{"formula": "hydroxylated monoclinic ZrO2(-111), with 4.5 bridging OH per nm²", "case": "surface O atom (bonded to H and Zr, and to Hf of the adsorbate; 0.4 Å above the adsorbate-free surface's top heavy atom) beside intact adsorbed HfCp(NMe2)3, coverage 0.75 per nm²", "xc": "r2SCAN+rVV10", "remark": "partly dissociated, with a bond stretched by over 18%; at best metastable, as a reacted form is lower; a bond of the surface opens", "internuclear distance of the oxygen-hydrogen bond [Å]": 0.98, "internuclear distance of the oxygen-zirconium bond [Å]": 2.11, "length of the O-Hf bond to the adsorbed species [Å]": 2.09}
{"formula": "clean (10-10) surface of AlN", "case": "O atom (bonded to H and C; donating an H bond to N) of intact adsorbed hexafluoroacetylacetone (enol), adsorbate coverage of 1.08 per nm²", "xc": "r2SCAN+rVV10", "remark": "at best metastable, as a reacted form is lower", "internuclear distance of the oxygen-hydrogen bond [Å]": 1.01, "internuclear distance of the oxygen-carbon bond [Å]": 1.41, "hydrogen-bond distance from the donated H to the N acceptor [Å]": 1.73, "height along the surface normal, measured from the adsorbate-free slab's topmost heavy atom [Å]": 2.1}
{"formula": "hydroxylated rutile SnO2(110), with 4.7 terminal OH and 4.7 bridging OH per nm²", "case": "surface O atom (bonded to H and Sn, and to Ti of the adsorbate; 0.1 Å above the adsorbate-free surface's top heavy atom) beside the adsorbed product of the step O-H* + TiCl4 → O-TiCl3* + HCl, coverage 0.78 per nm²", "xc": "r2SCAN+rVV10", "remark": "the product may have lower forms", "internuclear distance of the oxygen-hydrogen bond [Å]": 0.97, "internuclear distance of the oxygen-tin bond [Å]": 2.05, "length of the O-Ti bond to the adsorbed species [Å]": 2.21}
{"formula": "bare Cu2O(111)", "case": "O atom (bonded to H and C, and to Cu of the surface; donating an H bond to O) of intact adsorbed EtOH, coverage 0.81 per nm²", "xc": "r2SCAN+rVV10", "remark": "another termination may be more stable; the surface is metastable, as it has a lower form; includes a rearrangement of the slab", "internuclear distance of the oxygen-hydrogen bond [Å]": 0.99, "internuclear distance of the oxygen-carbon bond [Å]": 1.45, "r(O_ads–Cu_surf) [Å]": 1.92, "hydrogen-bond distance from the donated H to the O acceptor [Å]": 1.87, "height along the surface normal, measured from the adsorbate-free slab's topmost heavy atom [Å]": 1.2}
{"formula": "Si(100)-(2×1), with one H on each dimer atom", "case": "O atom (bonded to H, and to Si of the surface) of intact adsorbed OH, coverage 0.85 per nm²", "xc": "r2SCAN+rVV10", "remark": "a bond of the surface opens", "internuclear distance of the oxygen-hydrogen bond [Å]": 0.96, "r(O_ads–Si_surf) [Å]": 1.66, "height along the surface normal, measured from the adsorbate-free slab's topmost heavy atom [Å]": 0.8}
{"formula": "clean In2O3(111) (bixbyite, space group Ia-3)", "case": "O atom (bonded to H and C, and to In of the surface; donating an H bond to O) of intact adsorbed hexafluoroacetylacetone (enol), adsorbate coverage of 0.56 per nm²", "xc": "r2SCAN+rVV10", "internuclear distance of the oxygen-hydrogen bond [Å]": 1.03, "internuclear distance of the oxygen-carbon bond [Å]": 1.45, "r(O_ads–In_surf) [Å]": 2.22, "hydrogen-bond distance from the donated H to the O acceptor [Å]": 1.52, "height along the surface normal, measured from the adsorbate-free slab's topmost heavy atom [Å]": 1.0}
{"formula": "OH-terminated MgO(111) with a bridging OH density of 13.1 nm⁻²", "case": "surface O atom (bonded to H and 3 Mg, and to In of the adsorbate; donating 2 H bonds to O; 0.2 Å above the adsorbate-free surface's top heavy atom) beside intact adsorbed InMe3, adsorbate coverage of 1.09 per nm²", "xc": "r2SCAN+rVV10", "internuclear distance of the oxygen-hydrogen bond [Å]": 0.97, "min. O-Mg bond distance [Å]": 2.15, "length of the longest oxygen–magnesium bond [Å]": 2.21, "length of the O-In bond to the adsorbed species [Å]": 2.28, "shortest H···acceptor distance for H-bonds donated to O [Å]": 2.10}
{"formula": "bare monoclinic HfO2(-111)", "case": "O atom (bonded to H and C, and to Hf of the surface; donating an H bond to O) of intact adsorbed EtCOOH, coverage 0.76 per nm²", "xc": "r2SCAN+rVV10", "remark": "at best metastable, as a reacted form is lower; a bond of the surface opens", "internuclear distance of the oxygen-hydrogen bond [Å]": 0.99, "internuclear distance of the oxygen-carbon bond [Å]": 1.50, "r(O_ads–Hf_surf) [Å]": 2.21, "hydrogen-bond distance from the donated H to the O acceptor [Å]": 1.83, "height along the surface normal, measured from the adsorbate-free slab's topmost heavy atom [Å]": 0.7}